r2SCAN molecular dynamics gives the recoil ejection of S from the surface of clean Cu(110) + 8.4 S/nm² (outward normal impulse on an outermost sulfur atom bound to the surface via 4 copper neighbors, recoil energy 6.292 eV, one trajectory in a 0.72 nm² simulation cell at 0 K) an instantaneous Ek of S in the surface-normal direction at 8.74 fs of 5.68 eV, an instantaneous Ek of S in the surface-normal direction at 18.4 fs of 4.46 eV, an instantaneous Ek of S in the surface-normal direction at 27.53 fs of 3.37 eV, an instantaneous Ek of S in the surface-normal direction at 40.1 fs of 2.41 eV, an instantaneous Ek of S in the surface-normal direction at 54.72 fs of 1.57 eV and an instantaneous Ek of S in the surface-normal direction at 75.26 fs of 0.88 eV.